monoclinic SrVF5 in P21/c by HSE06 -> computed least direct gap 3.59 eV
monoclinic CsLiBeBr4 in P21/m by r2SCAN+rVV10 -> computed least direct gap 4.99 eV
monoclinic Ba4Ga2O7 in P21/c by HSE06 -> computed least direct gap 5.08 eV, computed band gap with spin-orbit coupling 5.04 eV
orthorhombic Ba2AlTiTe5 in Cmc21 by HSE06 -> computed least direct gap 1.70 eV, computed band gap with spin-orbit coupling 1.69 eV
Na3Ga3VO8 in C2/m by HSE06 -> computed least direct gap 2.97 eV
tetragonal Li4TiSe4 in I-42m by HSE06 -> computed least direct gap 3.40 eV, computed band gap with spin-orbit coupling 2.89 eV
monoclinic Na2Y3AgSe6 in C2/m by r2SCAN+rVV10 -> computed least direct gap 2.19 eV
orthorhombic strontium hydroxide in Pnma by HSE06 -> computed least direct gap 6.08 eV, computed band gap with spin-orbit coupling 5.92 eV
NaLi2AsSe4 in I-42m by r2SCAN+rVV10 -> computed least direct gap 1.13 eV
rhombohedral BiCmTe3 in R3m by HSE06 -> computed least direct gap 1.34 eV
BaSrNI in R-3m by HSE06 -> computed least direct gap 2.36 eV, computed band gap with spin-orbit coupling 2.35 eV, computed least direct gap with spin-orbit coupling 2.35 eV
monoclinic Fr2RbBiCl6 in P21/c by r2SCAN+rVV10 -> computed least direct gap 4.47 eV, computed band gap with spin-orbit coupling 3.35 eV, computed least direct gap with spin-orbit coupling 3.37 eV